Calculated properties

non-crystalline InGaZnO<sub>4</sub> formed by cooling at 3 kelvin per picosecond, Zn atom (bonded to 4 O; 2.72 Å from the defect) at interstitial H (charge +1; as a hydroxyl; nearest metals In at 2.5 Å, In at 2.7 Å, In at 2.7 Å, Zn at 2.7 Å and Ga at 2.7 Å); HSE06 on r2SCAN geometries (remark: such values missed their lab check; a learned potential made the glass; the sign means little, as η is near 1); ⁶⁷Zn quadrupolar coupling constant C_Q -15.5 MHz